Computed values

| Compound | Symmetry | Case | Theory | Remark | Result |
|---|---|---|---|---|---|
| a single Bi adatom on Zn(0001) | - | - | transition-state theory on RPBE with r2SCAN+rVV10's prefactor | the same calculation in r2SCAN+rVV10 missed its lab check on barriers; only a scale, as the barrier is under 3 kT | rate per path of hopping in the easiest direction (250 °C) 1.4e+11 s⁻¹; rate per path of hopping in the easiest direction (400 °C) 2.3e+11 s⁻¹ |
| dissociation of adsorbed CH3CH(CH3)O into adsorbed CH3C(CH3)O and H on Si/Ti-terminated C54 TiSi2(131) (a < b < c setting) | - | - | RPBE//rev-vdW-DF2 | - | activation barrier from the adsorbed reactant 1.25 eV |
| non-crystalline In-Zn oxide of metal composition In:Zn = 5:1 | - | In atom (bonded to 5 O; to 6 O without the defect; 3.69 Å from the defect) at interstitial H (charge -1; as H on metal; nearest metals In at 1.7 Å, In at 1.8 Å, In at 2.7 Å, Zn at 3.4 Å and Zn at 3.6 Å) | LAK on r2SCAN geometries | such values missed their lab check, which had only other elements; a learned potential made the glass; usually not the lowest form at this charge | quadrupole coupling C_Q of ¹¹⁵In 301 MHz |
| non-crystalline Ga-Zn oxide of metal composition Ga:Zn = 1:2 | - | O atom (bonded to 1 Ga and 2 Zn at 1.81 to 1.92 Å), defect-free, quenched sample 7 | LAK on r2SCAN geometries | such values missed their lab check; a learned potential made the glass | quadrupole coupling C_Q of ¹⁷O 4.06 MHz |
| CoSi2 (cobalt disilicide) | Fm-3m, cubic | randomly distributed substitutional Al on Si sites, 2.9 per 100 lattice sites, or 4% of the Si sites | DFT (PBEsol) | - | density of states at the Fermi level 0.37 states/(eV atom) |
| (0001) face of beta-Si3N4 carrying 6.0 NH2 sites and 6.0 NH sites per nm² | - | band of the symmetric N-H stretch of weakly hydrogen-bonded NH2 bonded to Si (5 modes per cell) at the reacting site before the step Ru(dmbd)(CO)3 → Ru(dmbd)(CO)2* + CO (dmbd = 2,3-dimethylbutadiene), 1.5 nm² cell | r2SCAN+rVV10 | not checked against measurements | infrared intensity (per cell, field normal to the surface) 0.0 km/mol |
| MgO (magnesium oxide) | - | H in an interstitial position, charge +1 | r2SCAN + T-matrix | not checked against measurements; the defect's scattering is probably a little low; a charged defect's resonance can depend on the cell's size | lowest resonant phonon-scattering frequency (sharp or broad, from the scattering phase shifts) 6.5 THz |
| hexagonal lanthanum oxide | P-3m1, trigonal | Co on the La site, net spin 4 μB at charge 0 and 3 μB at charge -1 | HISS | such values missed their lab check | relaxation energy (charge 0, from the geometry of charge -1) 1.41 eV; Huang Rhys factor (charge 0, from the geometry of charge -1) 30; effective phonon energy (charge 0, along the 0/-1 configuration coordinate) 44 meV; relaxation energy (charge -1, from the geometry of charge 0) 1.38 eV; Huang Rhys factor (charge -1, from the geometry of charge 0) 33; effective phonon energy (charge -1, along the 0/-1 configuration coordinate) 39 meV |
| AlN (aluminum nitride) | P6_3mc, hexagonal | ordered alloy formed by replacing 1 out of every 4 Al atoms with B, wurtzite structure, neutral Al3BN4 cell of symmetry Cm, B fills whole (0001) planes, in tension along [0001], other stresses relaxed | DFT (PBEsol) | the cell distorts with no load, and only one orientation of that was followed; B has broken a bond, so the cell is no longer wurtzite | true tensile stress (at 15% tensile strain) 50.5 GPa; true tensile stress (at 17.5% tensile strain) 52.4 GPa; true tensile stress (at 20% tensile strain) 51.4 GPa; true tensile stress (at 22.5% tensile strain) 46.7 GPa |
| sapphire (alumina) | - | O-Ge pair (O_i–Ge_Al), charge 0, spin 1/2, about C1 symmetry, nucleus: O with 4 Al at 1.82 to 1.99 Å, 2.16 Å from the atom with the most spin | PBEsol on HSE06 geometries | this charge is never the stable one | isotropic ¹⁷O hyperfine coupling a -30.0 MHz; axial ¹⁷O hyperfine coupling b (A∥ = a + 2b) -9.28 MHz; quadrupole coupling eQVzz/h of ¹⁷O 1.82 MHz; net spin on the atom (in its Voronoi cell) 0.054 electrons |
| cubic diamond (carbon) | - | H-S pair (H_i–S_C), net spin 1 μB at charge 0 and 0 μB at charge -1 | DFT (r2SCAN) | one charge would lose its carrier to a band; this method missed its lab check | transition level above valence band (0/-1) 4.55 eV; transition level below conduction band (0/-1) -0.19 eV |
| hydroxylated monoclinic HfO2(-111), with 2.3 terminal OH, 2.3 bridging OH and 2.3 H2O per nm² | - | O atom (bonded to H and C; donating an H bond to O) of intact adsorbed acetic acid, coverage 0.76 per nm² | PBEsol ΔSCF on r2SCAN+rVV10 geometries | not checked against measurements; at best metastable, as a reacted form is lower | core-level O 1s binding-energy shift (relative to O bonded to H and C in gaseous AcOH) -2.11 eV |
| Hf-substituted wurtzite Al0.75Sc0.25N (cation-site fraction 6.25%) with compensating cation vacancies (cation-site fraction 2.08%) | - | (0001) film at +1% biaxial strain, one quasi-random Al32Sc12Hf3N48 cell, lowest unconstrained path found for polarization reversal in 48 formula units | HSE06 on r2SCAN+rVV10 geometries | not checked against measurements | switching barrier 40.5 meV per formula unit |
| cubic boron nitride | - | H-Be pair (H_i–Be_B), charge -1, spin 1/2, about C3v symmetry, nucleus: N with 4 B at 1.55 to 1.59 Å, 1.89 Å from the atom with the most spin, mean of 3 alike | PBEsol on HSE06 geometries | this charge is never the stable one | isotropic ¹⁴N hyperfine coupling a 18.0 MHz; axial ¹⁴N hyperfine coupling b (A∥ = a + 2b) 1.99 MHz; quadrupole coupling eQVzz/h of ¹⁴N 0.09 MHz; net spin on the atom (in its Voronoi cell) 0.037 electrons |
| InP (indium phosphide) | - | Sn-Mg pair (Sn_In–Mg_In), charge 0, atom: P with 1 Sn at 2.50 Å, 1 Mg at 2.55 Å and 2 In at 2.58 Å, 2.5 Å from the defect | r2SCAN ΔSCF | such values missed their lab check, which had only other elements; one k-point can split like atoms by about 0.3 eV | core-level P 2p binding-energy shift (relative to the perfect crystal) 0.06 eV; initial-state part of the P 2p shift (relative to the perfect crystal) -0.01 eV; final-state (screening) part of the P 2p shift (relative to the perfect crystal) 0.07 eV |
| clean Al(111) single-crystal surface | - | ordered monolayer of the thiol C12H10S (R-SH → RS* + ½ H2, R = biphenyl-4-yl), 4.84 molecules per nm², 2 per cell | BEEF-vdW on rev-vdW-DF2 geometries | not checked against measurements | work function of the uncoated surface 4.27 eV |
| InF3(01-12) | - | ligand transfer F* + SiCl4 → Cl* + SiFCl3, which hands Cl to a top In atom (originally bonded to 6 F; already with 2 Cl in place of as many F), 1.17 nm² cell | RPBE//r2SCAN+rVV10 | not checked against measurements | adsorption energy before reaction (negative if bound) 0.65 eV |
| α-quartz silica | - | Cu-Mg pair (Cu_i–Mg_Si), charge +2, spin 3/2, about C1 symmetry, nucleus: O with 2 Si at 1.60 to 1.63 Å, 5.28 Å from the atom with the most spin | r2SCAN on HSE06 geometries | - | quadrupole coupling eQVzz/h of ¹⁷O -4.06 MHz; net spin on the atom (in its Voronoi cell) 0.113 electrons |
| non-crystalline Ga-Zn oxide of metal composition Ga:Zn = 2:1 | - | Ga atom (bonded to 4 O; 3.73 Å from the defect) at an O vacancy with one H 3.6 Å away (charge -1; as H on metal; the missing O was bonded to 2 Ga and 1 Zn; the metals nearest to the vacant site are Ga at 1.5 Å, Ga at 1.6 Å, Zn at 2.1 Å, Ga at 3.2 Å and Ga at 3.2 Å) | LAK on r2SCAN geometries | such values missed their lab check; a learned potential made the glass; metals trap two of the electrons; includes a lasting rearrangement of the glass | quadrupole coupling C_Q of ⁷¹Ga -14.7 MHz |
| cristobalite-like germanium diselenide | I-42d, tetragonal | Ta in an interstitial position | hybrid DFT (HSE06) | a lower state may be missing; a charge may not be stable; a further charge may be stable; this method missed its lab check | highest stable charge 3 e; lowest stable charge -3 e |
| gaseous RhF(CO)3 | - | name: tricarbonylfluororhodium | binary-encounter-Bethe (BEB) theory on G0W0 levels//ωB97X-D3(BJ) | not checked against measurements | electron-impact ionization rate coefficient (Maxwellian electrons, kT = 2 eV) 3.4e-16 m³/s; electron-impact ionization rate coefficient (Maxwellian electrons, kT = 3 eV) 2.7e-15 m³/s; electron-impact ionization rate coefficient (Maxwellian electrons, kT = 5 eV) 1.7e-14 m³/s; electron-impact ionization rate coefficient (Maxwellian electrons, kT = 10 eV) 9.4e-14 m³/s |
| Mo (molybdenum) | Im-3m, cubic | Ru-S complex formed by replacing two Mo atoms with one Ru and one S, 108-site supercell, 2.44 Å apart, on lattice sites 2.73 Å apart, sharing 3 host neighbours | DFT (r2SCAN) | - | change in the relaxation volume on pairing -0.3 Å³; largest displacement of a host atom 0.07 Å; Bader charge of Ru -0.66 e; shortest Ru-Mo distance 2.76 Å; displacement of Ru off the lattice site 0.09 Å; Bader charge of S -0.97 e |
| outward diffusion of N at the Co/Si-terminated CoSi(100) surface | - | 1.3 N atoms/nm², from its most stable site 2.15 to 4.3 Å deep to that up to 2.15 Å deep | r2SCAN+rVV10 + harmonic transition-state theory on rescaled rev-vdW-DF2 geometries and vibrations | not checked against measurements; the slab may have a lower magnetic state; a lower route may have been missed | log10 of the rate constant in s⁻¹ (200 °C) 1.3; log10 of the rate constant in s⁻¹ (300 °C) 3.4; log10 of the rate constant in s⁻¹ (400 °C) 4.9 |
| NbN (niobium nitride) | P-6m2, hexagonal | Mn on the Nb site | PBEsol on r2SCAN geometries | not checked against measurements | solution energy (against bulk Mn and bulk Nb) 2.42 eV |